freestanding HfO₂ membrane with (001) faces and 6 cation layers, derived from the antipolar orthorhombic Pbca polymorph, indexed using lattice parameters 10.0, 5.2 and 5.0 Å, applied biaxial strain of +1.5%, nothing adsorbed by r²SCAN+rVV10 (remark: this method missed its lab check) → deviation of the cation interplanar spacing d_1,2 from its bulk value (planes indexed from the surface, averaged over the two film surfaces) -2.1 %, deviation of the cation interplanar spacing d_2,3 from its bulk value (planes indexed from the surface, averaged over the two film surfaces) 0.1 %, deviation of the cation interplanar spacing d_3,4 from its bulk value (planes indexed from the surface, averaged over the two film surfaces) -0.2 %
freestanding (100)-oriented cubic Fm-3m ZrO₂ thin film with a thickness of 4 cation layers, clean surface by r²SCAN+rVV10 (remark: this method missed its lab check; the film left that phase as it relaxed, and what it became depends on the search) → deviation of the cation interplanar spacing d_1,2 from its bulk value (planes indexed from the surface, averaged over the two film surfaces) 4.4 %, deviation of the cation interplanar spacing d_2,3 from its bulk value (planes indexed from the surface, averaged over the two film surfaces) 4.0 %
m-Hf₀.₅Zr₀.₅O₂ (001) slab in vacuum (P21/c, 6 cation layers), Hf planes alternating with Zr planes, H₂O coverage: 4 per 27 Å² cell on each face by r²SCAN+rVV10 (remark: not checked against measurements; some molecules are loosely bound and turn easily; sensitive to the arrangement of H) → cation interlayer relaxation Δd_1,2 vs. bulk (counted from the higher-E_vac surface) 0.8 %, cation interlayer relaxation Δd_2,3 vs. bulk (counted from the higher-E_vac surface) -0.1 %, cation interlayer relaxation Δd_3,4 vs. bulk (counted from the higher-E_vac surface) -0.2 %, cation interlayer relaxation Δd_4,5 vs. bulk (counted from the higher-E_vac surface) -0.9 %, cation interlayer relaxation Δd_5,6 vs. bulk (counted from the higher-E_vac surface) -1.5 %
freestanding (001)-oriented rutile GeO₂ (P42/mnm) film 10 cation layers thick, clean surface by r²SCAN+rVV10 (remark: this method missed its lab check) → deviation of the cation interplanar spacing d_1,2 from its bulk value (planes indexed from the surface, averaged over the two film surfaces) -26.9 %, deviation of the cation interplanar spacing d_2,3 from its bulk value (planes indexed from the surface, averaged over the two film surfaces) 17.7 %, deviation of the cation interplanar spacing d_3,4 from its bulk value (planes indexed from the surface, averaged over the two film surfaces) -9.2 %, deviation of the cation interplanar spacing d_4,5 from its bulk value (planes indexed from the surface, averaged over the two film surfaces) 6.4 %, deviation of the cation interplanar spacing d_5,6 from its bulk value (planes indexed from the surface, averaged over the two film surfaces) -5.3 %
freestanding AlN thin film with (0001) orientation and 3 cation layers derived from the wurtzite structure (P63mc), 2×2 in-plane supercell, A = 33 Å², 3 OH⁻ added to the positive termination and an equal number of H⁺ to the negative one by r²SCAN+rVV10 (remark: not checked against measurements) → (d_1,2 − d_bulk)/d_bulk for cation planes numbered from the +P face 8.6 %, (d_2,3 − d_bulk)/d_bulk for cation planes numbered from the +P face 0.2 %
freestanding (101)-oriented rutile TiO₂ (P42/mnm) film 6 cation layers thick, 2×1 slab, coverage of 1 H₂O per 50 Å² on each face by r²SCAN+rVV10 (remark: not checked against measurements) → deviation of the cation interplanar spacing d_1,2 from its bulk value (planes indexed from the surface, averaged over the two film surfaces) -3.5 %, deviation of the cation interplanar spacing d_2,3 from its bulk value (planes indexed from the surface, averaged over the two film surfaces) 2.8 %, deviation of the cation interplanar spacing d_3,4 from its bulk value (planes indexed from the surface, averaged over the two film surfaces) -1.9 %